Computed values

AgInTeS [I212121], uniaxially strained by +1% along [100] by DFT-r2SCAN → mean atomic volume 29 Å3/atom
MgC2 [P42/mnm] by DFT (LDA) → calculated smallest valence-to-conduction band gap at the same k-point 2.644 eV
Cd5ZnS2Te4 [P3m1] by r²SCANh → mean atomic volume 30 Å3/atom
A15 Nb3Te by DFT-HSE06 → mean atomic volume 18 Å3/atom
KBiHf2O6 [Amm2] by HSE06@PBE → calculated Eg 5.2 eV
Ir4Zn3In3 [P2/m] by PET-MAD-S 1.6 (machine-learned potential) → bulk elastic modulus 140 GPa
Lu6As3Sb2Bi [C2/m] by DFT-PBEsol → mean atomic volume 25 Å3/atom
TaCo6Cu [P4/mmm], uniaxially strained by +1% along [001] by DFT-PBEsol → average transverse strain -0.371 %